Calculations on Ru at the Σ9 (111)/(-1-15)[1-10] asymmetric tilt grain boundary in fcc Cu (replacing Cu, 3.01 solute atoms per nm²) with r²SCAN (remark: a lower structure may exist) yield a minimum Ru-Ru distance of 2.53 Å, a d_min(Ru-Cu) of 2.62 Å, a Bader charge of the Ru solute of -0.14 e and a normal expansion relative to the clean grain boundary of 0.08 Å.